Calculated properties

When amorphous Fe60Ni21Zr19 is calculated with DFT-r2SCAN (remark: a learned potential made the glass; this method failed its lab check), the κ_lat at T = 300 K is 0.80 W/m-K. When Fe0.56P0.18Si0.16Ta0.1 metallic glass is calculated with DFT-r2SCAN (remark: a learned potential made the glass; this method failed its lab check), the κ_lat at T = 300 K is 0.66 W/m-K. We ran DFT-r2SCAN on Fe0.7B0.17Si0.13 metallic glass (remark: a learned potential made the glass; this method failed its lab check) and found that its κ_lat at T = 300 K is 0.92 W/m-K. When Ni0.36Fe0.33Si0.17B0.14 metallic glass is calculated with DFT-r2SCAN (remark: a learned potential made the glass; this method failed its lab check), the κ_lat at T = 300 K is 0.85 W/m-K. We ran DFT-r2SCAN on amorphous Fe67B33 (remark: a learned potential made the glass; this method failed its lab check) and found that its κ_lat at T = 300 K is 0.86 W/m-K. When Fe0.45Al0.2Co0.2B0.15 metallic glass is calculated with DFT-r2SCAN (remark: a learned potential made the glass; this method failed its lab check), the κ_lat at T = 300 K is 0.86 W/m-K. When Co0.63B0.27W0.1 metallic glass is calculated with DFT-r2SCAN (remark: a learned potential made the glass; this method failed its lab check), the κ_lat at T = 300 K is 0.73 W/m-K. We ran DFT-r2SCAN on Fe0.71Ni0.16B0.13 metallic glass (remark: a learned potential made the glass; this method failed its lab check) and found that its κ_lat at T = 300 K is 0.96 W/m-K. We ran DFT-r2SCAN on amorphous Fe58B26Zr11Mo5 (remark: a learned potential made the glass; this method failed its lab check) and found that its κ_lat at T = 300 K is 0.74 W/m-K. When Fe0.72B0.16Zr0.12 metallic glass is calculated with DFT-r2SCAN (remark: a learned potential made the glass; this method failed its lab check), the κ_lat at T = 300 K is 0.80 W/m-K. When Co0.72Si0.18Ta0.1 metallic glass is calculated with DFT-r2SCAN (remark: a learned potential made the glass; this method failed its lab check), the κ_lat at T = 300 K is 0.75 W/m-K. When amorphous Fe52Co30Hf18 is calculated with DFT-r2SCAN (remark: a learned potential made the glass; this method failed its lab check), the κ_lat at T = 300 K is 0.60 W/m-K. When Fe0.84Sn0.16 metallic glass is calculated with DFT-r2SCAN (remark: a learned potential made the glass; some cells are partly ordered; this method failed its lab check), the κ_lat at T = 300 K is 0.76 W/m-K. When Fe0.58Cr0.32B0.1 metallic glass is calculated with DFT-r2SCAN (remark: a learned potential made the glass; this method failed its lab check), the κ_lat at T = 300 K is 0.94 W/m-K. We ran DFT-r2SCAN on Fe0.59B0.32Hf0.09 metallic glass (remark: a learned potential made the glass; this method failed its lab check) and found that its κ_lat at T = 300 K is 0.66 W/m-K. When Fe0.51Co0.34Zr0.15 metallic glass is calculated with DFT-r2SCAN (remark: a learned potential made the glass; this method failed its lab check), the κ_lat at T = 300 K is 0.82 W/m-K. When a-W0.64Fe0.18P0.11N0.07 is calculated with DFT-r2SCAN (remark: a learned potential made the glass; some cells are partly ordered; this method failed its lab check), the κ_lat at T = 300 K is 0.48 W/m-K. When cobalt-iron-boron metallic glass (60 at.% Co, 30 at.% Fe and 10 at.% B) is calculated with DFT-r2SCAN (remark: a learned potential made the glass; this method failed its lab check), the κ_lat at T = 300 K is 0.95 W/m-K. We ran DFT-r2SCAN on Ni0.5Si0.32Co0.18 metallic glass (remark: a learned potential made the glass; some cells are partly ordered; this method failed its lab check) and found that its κ_lat at T = 300 K is 0.83 W/m-K. When Co0.53Fe0.27Zr0.14Si0.06 metallic glass is calculated with DFT-r2SCAN (remark: a learned potential made the glass; some cells are partly ordered; this method failed its lab check), the κ_lat at T = 300 K is 0.79 W/m-K. We ran DFT-r2SCAN on Co0.55B0.23Cr0.22 metallic glass (remark: a learned potential made the glass; this method failed its lab check) and found that its κ_lat at T = 300 K is 0.90 W/m-K. When Fe0.59Co0.21Hf0.2 metallic glass is calculated with DFT-r2SCAN (remark: a learned potential made the glass; this method failed its lab check), the κ_lat at T = 300 K is 0.60 W/m-K. We ran DFT-r2SCAN on Co0.7Hf0.18Fe0.12 metallic glass (remark: a learned potential made the glass; this method failed its lab check) and found that its κ_lat at T = 300 K is 0.62 W/m-K. We ran DFT-r2SCAN on amorphous Fe71B22Zr7 (remark: a learned potential made the glass; this method failed its lab check) and found that its κ_lat at T = 300 K is 0.86 W/m-K.